First-principles data

When nitratine (NaNO3) (space group R-3c) (biaxially strained by +1.5% in the (11-20) plane, cell otherwise fixed) is calculated with DFT (LDA), the calculated bandgap is 2.85 eV.